DFT results

Crystal, Space group, System, Functional, Calculated energy gap between occupied and unoccupied states [eV]
GeSSe, P3m1, "Sb substituting for Se, 1 in 9", r2SCAN+D3(BJ), 0.000